Computed values

cubic FrZnF3 (space group No. 221) / r²SCAN / average volume per atom 16 Å^3/atom
tetragonal Pt5AgP (space group No. 123) / r²SCAN / average volume per atom 16 Å^3/atom
tetragonal La4Y4Sc (space group No. 139) / r²SCAN / average volume per atom 34 Å^3/atom
orthorhombic Ti3VC3 (space group No. 63) / r²SCAN / average volume per atom 11 Å^3/atom